First-principles data

Within r2SCAN, an In atom (bonded to 6 O; 3.57 Å from the defect) at an O vacancy (charge +2; the missing O was bonded to 2 In and 1 Zn; nearest metals Zn at 2.1 Å, In at 2.2 Å, In at 2.3 Å, In at 3.3 Å and Zn at 3.5 Å) in amorphous 2:1:3 indium-gallium-zinc oxide (remark: not checked against measurements; a learned potential made the glass; without the cell's charged background, about 0.2 eV higher per unit of positive charge; with the core hole its sign may differ) is found to have an In 1s XPS binding energy shift (initial-state approximation) referenced to the mean of all In sites in the defect-free film of 0.14 eV and an initial-state indium 1s core-electron binding energy minus that of the same atom without the defect of 0.04 eV.

An In atom (with a share of the trapped electrons; neighbours O at 2.07, 2.17 and 2.32 Å; nearest metal Zn at 2.65 Å; 2.45 Å from the defect) at interstitial H (charge -1; as a hydroxyl; nearest metals In at 2.4 Å, In at 2.5 Å, In at 2.6 Å, In at 2.9 Å and In at 3.1 Å) in amorphous 10:1:1 indium-gallium-zinc oxide was studied in LAK on r²SCAN geometries (remark: such values missed their lab check, which had only other elements; a learned potential made the glass; it may ionize in a larger cell; metals trap two of the electrons, and in HSE06 such forms are almost never as stable as charge +1), where its quadrupole coupling constant C_Q of ¹¹⁵In equals 306 MHz and its quadrupolar asymmetry equals 0.82.

the gas-phase dissociation ZrCp(OH) → ZrCp + OH was studied in B2GP-PLYP-D3(BJ)//ωB97X-D3(BJ) (remark: not checked against measurements; a ground state's spin is unsure), where its bond dissociation energy (BDE) at 0 K equals 5.82 eV.

Within rev-vdW-DF2//r²SCAN+rVV10, the reaction O-H* + AlEt3 → O-AlEt2* + C2H6 (first ligand exchange) on OH-covered a-Ta2O5 with 4.7 OH nm⁻² (1.27 nm² cell) (remark: not checked against measurements; includes a rearrangement after desorption; one patch of a glass that a learned potential made) is found to have a desorption energy of the volatile product of -0.55 eV.